[MACE-MPA-0 (machine-learned potential)] La2Pt2NiPd7 (C2/m): transverse speed of sound in a polycrystal = 2.119 km/s, elastic Debye temperature = 266.9 K
[SevenNet-l3i5 (machine-learned potential)] La4Ni3Pt3Mn2Si8 (C2): transverse speed of sound in a polycrystal = 2.305 km/s, elastic Debye temperature = 298.0 K
[PBEsol] Ru5Co3 (P3m1): transverse speed of sound in a polycrystal = 3.798 km/s, elastic Debye temperature = 544.5 K
[r2SCAN] CsKAcBiTe4 (P2/m): transverse speed of sound in a polycrystal = 1.572 km/s, elastic Debye temperature = 149.1 K
[PBEsol] Mg2TaN3 (C2/c): transverse speed of sound in a polycrystal = 3.445 km/s, elastic Debye temperature = 497.3 K
[PBEsol] Sn2GeSe4 (C2/m): transverse speed of sound in a polycrystal = 1.662 km/s, elastic Debye temperature = 189.3 K
[PET-OMAD-S (machine-learned potential)] YSc5C2 (C2/m): transverse speed of sound in a polycrystal = 3.416 km/s, elastic Debye temperature = 417.2 K
[MACE-MPA-0 (machine-learned potential)] BaSr2CaMg4Co4Ga8 (I4/mmm): transverse speed of sound in a polycrystal = 2.470 km/s, elastic Debye temperature = 295.1 K
[PBEsol] SrRuNiO6 (P312): transverse speed of sound in a polycrystal = 2.470 km/s, elastic Debye temperature = 354.3 K
[r2SCAN] Li3Lu3SeS5 (Cm): transverse speed of sound in a polycrystal = 2.487 km/s, elastic Debye temperature = 303.0 K
[PET-OMat-S (machine-learned potential)] Ni3Pd3AgBi (Amm2): transverse speed of sound in a polycrystal = 1.934 km/s, elastic Debye temperature = 262.8 K
[PET-MAD-S 1.6 (machine-learned potential)] Nb4RuRhAl6 (P-3m1): transverse speed of sound in a polycrystal = 3.790 km/s, elastic Debye temperature = 504.7 K
[PET-OMat-S+D3(BJ) (machine-learned potential)] Hf4Ir3RhAs4 (P-43m): transverse speed of sound in a polycrystal = 2.106 km/s, elastic Debye temperature = 266.0 K
[MACE-MPA-0 (machine-learned potential)] SrCa2Cr3Ni3P6 (F222): transverse speed of sound in a polycrystal = 2.504 km/s, elastic Debye temperature = 326.5 K
[PET-OMAD-S+D3(BJ) (machine-learned potential)] Sr3AlGaAs4 (C2): transverse speed of sound in a polycrystal = 2.449 km/s, elastic Debye temperature = 276.4 K
[SevenNet-0+D3(BJ) (machine-learned potential)] Sr2Ag2ZrSe4S (Cm): transverse speed of sound in a polycrystal = 1.820 km/s, elastic Debye temperature = 210.7 K
[MACE-MPA-0 (machine-learned potential)] HfTi3V2Ta4C10 (Pm): transverse speed of sound in a polycrystal = 4.543 km/s, elastic Debye temperature = 681.9 K
[HSE06] AlIn2B3P3Sb3 (P31m): transverse speed of sound in a polycrystal = 3.381 km/s, elastic Debye temperature = 405.3 K
[PET-OMat-S (machine-learned potential)] CuAgAl2S2Te2 (P1): transverse speed of sound in a polycrystal = 2.186 km/s, elastic Debye temperature = 251.3 K
[PET-OMat-S (machine-learned potential)] Ti2VS3 (P6_322): transverse speed of sound in a polycrystal = 4.559 km/s, elastic Debye temperature = 616.3 K
[r2SCAN] Ir6Zn3AlGa2 (Cmmm): transverse speed of sound in a polycrystal = 2.696 km/s, elastic Debye temperature = 375.9 K
[PET-MAD-S 1.6 (machine-learned potential)] Fr2Cs2CuBr3 (Cmmm): transverse speed of sound in a polycrystal = 1.097 km/s, elastic Debye temperature = 99.63 K
[SevenNet-l3i5 (machine-learned potential)] HfZrNiGeSi (Cm): transverse speed of sound in a polycrystal = 2.753 km/s, elastic Debye temperature = 361.4 K
[PET-OMAD-S (machine-learned potential)] MgHfPt2SbAs (Fdd2): transverse speed of sound in a polycrystal = 1.930 km/s, elastic Debye temperature = 237.8 K
[PET-OMAD-S (machine-learned potential)] GaAlSTeSe (P1): transverse speed of sound in a polycrystal = 2.120 km/s, elastic Debye temperature = 236.4 K
[PET-OMat-S (machine-learned potential)] Ru4CoNi3Al8 (I4/mmm): transverse speed of sound in a polycrystal = 4.009 km/s, elastic Debye temperature = 566.7 K
[EAM (force field)] Ta8PdPt (P-1): transverse speed of sound in a polycrystal = 1.923 km/s, elastic Debye temperature = 246.4 K
[PBEsol] Ti4CrAlC2 (P-6m2): transverse speed of sound in a polycrystal = 4.484 km/s, elastic Debye temperature = 627.6 K
[EAM (force field)] Co4FePtNi12 (P-1): transverse speed of sound in a polycrystal = 2.739 km/s, elastic Debye temperature = 409.8 K
[r2SCAN] Si3Ge2C3 (C2): transverse speed of sound in a polycrystal = 5.580 km/s, elastic Debye temperature = 774.0 K
[PET-OMat-S (machine-learned potential)] Mn4Ir3PtSn4 (P-43m) (remark: not the ground state): transverse speed of sound in a polycrystal = 1.474 km/s, elastic Debye temperature = 184.6 K
[SevenNet-0 (machine-learned potential)] HfZn3Al2Ga (C2/m): transverse speed of sound in a polycrystal = 2.149 km/s, elastic Debye temperature = 272.1 K